Calculated properties

Se in Pmma (+0.75% biaxial strain in the (010) plane) was studied in GGA-PBEsol, where its maximum first-shell bond length around selenium equals 3.051 angstrom and its ε⊥ (normal to the (010) plane) equals -0.196 %.